First-principles data

ordered In0.5Al0.5P (No. 115), substitutional Bi impurity at the In site | r²SCAN | nearest-neighbor Bi-P distance (charge state +2) 2.62 angstrom | distance of the Bi atom from the lattice site, charge +2 0.01 angstrom | nearest-neighbor Bi-P distance (charge state +1) 2.69 angstrom | distance of the Bi atom from the lattice site, charge +1 0.01 angstrom | nearest-neighbor Bi-P distance (charge state 0) 2.74 angstrom | distance of the Bi atom from the lattice site, charge 0 0.02 angstrom